DFT results

We ran r2SCAN on an O atom (bonded to 1 In and 2 Ga at 1.82 to 2.52 Å) in amorphous oxide of In and Ga in the atomic ratio 1:5 (defect-free, quenched sample 5) (remark: such values missed their lab check; a learned potential made the glass; the sign means little, as η is near 1) and found that its ¹⁷O quadrupole coupling constant (C_Q) is 5.60 MHz and its quadrupole asymmetry parameter η is 0.90.

When a Xe atom (no bond to the surface) of reacted XeF2 (split into Xe (with no bond to the surface), CH3F (with CH3 from the slab, with no bond to the surface) and F (on Si)) on Si(111) slab with every first-layer Si terminated by a single CH3 (coverage 0.87 per nm²) is calculated with PBEsol ΔSCF on r²SCAN+rVV10 geometries (remark: its lab check passed, but had no case like this; other products may be lower), the BE(Xe 3d5/2) relative to E_vac of the surface prior to adsorption (single-line experimental calibration) is 675.28 eV.

We ran HSE06 on the Sr–Cl complex (Sr(Zr)–Cl(O)) in m-zirconium dioxide (charge -2, spin 1/2, on the O site with 3 Zr at a mean 2.09 Å, about C1 symmetry, nucleus: Zr with 6 O at 2.03 to 2.30 Å and 1 Cl at 2.49 Å, with the most spin) (remark: hardly checked against measurements for such a metal; much of the isotropic part may be the PAW potential's error; the isotropic part is numerically unsure by about 3 MHz; the orbital term is left out, and may be large; the isotropic part lacks core polarization) and found that its ⁹¹Zr Fermi contact term A_iso is 56.3 MHz.

When the reaction Si-Si + HCl → Si-Cl + H-Si of one molecule with one Si-Si bond in amorphous Si44O66 cell representing SiOₓ at x = 1.5 (at one 2.3 Å bond picked for a low transition state, with the attacked Si bonded to 2 O and 2 Si, and the leaving Si to 3 O and 1 Si at angles of 107°, 108° and 116° to the bond, at the transition state) is calculated with r²SCAN+rVV10 (remark: the glass is a bond-switching model; other bonds change too), the ν_imag (rest of the glass frozen) is 769 1/cm, the interatomic distance between the attacked and leaving silicon atoms is 2.54 Å, the Si(attacked)–Cl(molecule) distance is 2.85 Å, the distance between the Cl of the molecule and the transferred H is 1.74 Å and the distance d(Si–H) between the leaving and transferred atoms is 1.77 Å.

We ran HISS on a Zn-on-Ti substitution in antiferrodistortive STO (net spin 0 μB at charge 0 and 1 μB at charge -1) (remark: one charge is never the lowest (negative U); one vibration describes it poorly; depends on the cell's size; may include a distortion of the host itself; such barriers missed their lab check, and real ones can be far lower) and found that its hole capture barrier Eb (classical, CCD, initial charge state q = -1) is 0.48 eV.

When the Ni_4 cluster on α-cristobalite SiO2(101) (2.4 OSiMe3/nm², 2.4 OH/nm²) is calculated with r²SCAN+rVV10 (remark: this method missed its lab check; reactions weren't searched for, so a lower one may exist), the ΔE (surface-bond-breaking vs lowest-energy intact configuration) is -1.78 eV.

We ran LDA on α-In2Se3-prototype monolayer GaInSe2Te (top to bottom Se-In-Te-Ga-Se) (the polar form is the one with its fourfold metal below, in a form with one fourfold metal, as in the polar form, but sheared, on the polar form's lattice) (remark: not checked against measurements; rough, as the gap is nearly or fully closed; the gap closes away from the polar form, so it's sensitive to the k-mesh) and found that its energy measured from that of the polar configuration is -1.16 meV per 5-atom cell.

We ran r2SCAN on Ba on Hf's site next to Ta on Hf's site in monoclinic HfO2 (P21/c) (net spin 1 μB at charge +2 and 0 μB at charge +1) (remark: one charge would lose its carrier to a band; the host also self-traps holes; from an extrapolated curve; such barriers missed their lab check, and real ones can be far lower) and found that its hole capture barrier Eb (classical, CCD, initial charge state q = +1) is 0.28 eV and its Marcus-theory energy barrier to hole capture, initial charge +1 is 0.30 eV.

When a Ru-on-C substitution in orthorhombic silicon carbodiimide nitride (#41) is calculated with r²SCAN with HSE06 band edges (remark: a further charge may be stable; the carriers may be the host's own; a charge may not be stable), the highest stable charge state is 2 e and the lowest value of q among the stable charge states is -4 e.

We ran RPBE//r²SCAN+rVV10 on the removal of one surface atom as NH3(g) on restructured bare (0001) surface of β-Si3N4 following adsorption of 2.7 hydrogen atoms per square nanometer (1.50 nm² cell) (remark: not checked against measurements; an upper bound) and found that its ΔE_rem (minimum over sites found, any ligands supplied by the surface) is 5.65 eV.

We ran harmonic transition-state theory on optB88-vdW//rev-vdW-DF2 on the transfer of one hydrogen atom from HCOOH* to the surface, leaving COOH*, on Rh(211) initially covered with 1.7 EtCp groups/nm² (1.78 nm² cell) (remark: the same calculation in rev-vdW-DF2 missed its lab check on clean surfaces' barriers) and found that its log10 kf(200 °C) in s⁻¹ is 10.7, its log10 kf(300 °C) in s⁻¹ is 11.0, its log10 kf(400 °C) in s⁻¹ is 11.2 and its log10 of the reverse rate constant in s⁻¹ at 300 °C, per site at unit coverages is 5.4.

When interstitial O near the interface of SiO2 on the polar faces of GaN (0.2 Å into the GaN from interface 1, the Ga face, (0001), of GaN against SiO2, bonded to 2 Ga + 1 N at charge +2, bonded to 3 Ga at charge -2) is calculated with HSE06 (remark: one site in one model; this method missed its lab check), the (+1/0) charge transition level above the VBM of GaN is 0.51 eV, the trap depth below the GaN conduction band edge, +1/0 transition is 2.70 eV, the thermodynamic transition level ε(+1/0) relative to the valence band maximum of amorphous SiO2 is 1.54 eV, the EC − Et (+1/0, a-SiO2) is 5.93 eV, the (0/-2) charge transition level above the VBM of GaN is 2.25 eV and the trap depth below the GaN conduction band edge, 0/-2 transition is 0.96 eV.